DFT results

| formula | space group | functional | remark | ΔH_mix from the Im-3m end members Ta and Ti [meV atom⁻¹] |
|---|---|---|---|---|
| cubic TaTi3 | Fm-3m | PBE | doubtful: the cell and its end members may not have kept one structure | 11.44 |